bilayer of WSSe (Se-W-S from the bottom) on WSSe (S-W-Se from the bottom) midway between AbA BcB and AbA CaC stacking, bottom-up stacking notation, uppercase anions, clamped-ion calculation with symmetric dual-gate doping and 300 K carriers; DFT-LDA (remark: not checked against measurements); electronic free energy relative to AbA BcB stacking with 3×10¹³ holes per cm²: 16.88 meV per unit cell; electronic free energy relative to AbA BcB stacking with 1×10¹³ holes per cm²: 16.43 meV per unit cell; electronic free energy relative to AbA BcB stacking with 0.3×10¹³ holes per cm²: 16.20 meV per unit cell; electronic free energy relative to AbA BcB stacking with no carriers: 16.08 meV per unit cell; electronic free energy relative to AbA BcB stacking with 0.3×10¹³ electrons per cm²: 16.07 meV per unit cell; electronic free energy relative to AbA BcB stacking with 1×10¹³ electrons per cm²: 16.03 meV per unit cell